Task: estimate the r²SCAN+rVV10 result for tetragonal Ag₂BGaS₄ (102) (I4̄).
Answer: surface energy σ 0.6 J/m²

Task: estimate the r2SCAN result for the (120) surface of MgZnO2 (Pna21).
Answer: surface energy σ 1.3 J/m²

Q: What does r²SCAN+rVV10 give for the (211) surface of chalcopyrite CdGeAs2 (I-42d)?
A: The surface energy σ is 0.8 J/m².

Q: What does r2SCAN give for orthorhombic Ni₄Si₄Tb₃ (105) (Immm) (treated as non-magnetic)?
A: The surface energy σ is 1.6 J/m².

Task: estimate the r2SCAN result for tetragonal BeLi₂S₄Si (112) (I4̄).
Answer: surface energy σ 0.6 J/m²

Task: estimate the r2SCAN result for tetragonal FePtZr₄ (310) (I422).
Answer: surface energy σ 1.8 J/m²

Task: estimate the r²SCAN+rVV10 result for tetragonal AsErOZn (103) (P4/nmm) (remark: may be polar).
Answer: surface energy σ 1.2 J/m²

Task: estimate the r²SCAN+U result for C-type iron(III) metaphosphate (010).
Answer: surface energy σ 1.4 J/m²

Q: What does r2SCAN give for the (111) surface of BaCuInF7 (C2/c)?
A: The surface energy σ is 0.5 J/m².

Q: What does r²SCAN+rVV10 give for the (11-1) surface of Ag2CdSiTe2Se2 (C2)?
A: The surface energy σ is 0.4 J/m².

Task: estimate the r2SCAN result for cubic Fe₁₃Ge₃ (100) (Pm3̄m).
Answer: surface energy σ 1.9 J/m²

Q: What does r²SCAN+rVV10 give for rhombohedral Ag₃TbTe₃ (101̄1) (R3̄)?
A: The surface energy σ is 0.5 J/m².

Q: What does PBEsol give for orthorhombic Cr₂Nb₄Si₅ (100) (Ibam) (treated as non-magnetic)?
A: The surface energy σ is 2.2 J/m².

Task: estimate the r2SCAN result for orthorhombic ordered Mg₀.₇₅Zn₀.₂₅O (230) (Pmn2₁).
Answer: surface energy σ 1.4 J/m²

Task: estimate the r2SCAN result for trigonal GaPd₃Sc₂ (101̄4) (P3̄m1).
Answer: surface energy σ 1.2 J/m²

Task: estimate the r²SCAN+rVV10 result for the (11-2) surface of Ba8Bi4O3 (C2) (remark: may be polar).
Answer: surface energy σ 0.5 J/m²

Q: What does r²SCAN+rVV10 give for monoclinic BiSb₇Te₁₂ (001) (C2/m)?
A: The surface energy σ is 0.2 J/m².

Task: estimate the r2SCAN result for the (10-11) surface of Pb2TeSe (R-3m).
Answer: surface energy σ 0.3 J/m²

Q: What does r2SCAN give for monoclinic Pt₅Rh₂ (112) (C2/m)?
A: The surface energy σ is 1.8 J/m².

Q: What does r²SCAN+rVV10 give for α-silver antimony sulfide (312̄) (C2/c)?
A: The surface energy σ is 0.5 J/m².

Task: estimate the PBEsol result for cubic GeTa (100) (P2₁3).
Answer: surface energy σ 2.1 J/m²

Task: estimate the PBEsol result for orthorhombic Ba₂PdSr₃ (010) (Cmcm).
Answer: surface energy σ 0.3 J/m²

Task: estimate the r2SCAN result for tetragonal Ca₂Ge₂Sn (301) (P4/mbm).
Answer: surface energy σ 0.7 J/m²

Task: estimate the r2SCAN result for the (-211) surface of V13Re2 (P-1).
Answer: surface energy σ 2.8 J/m²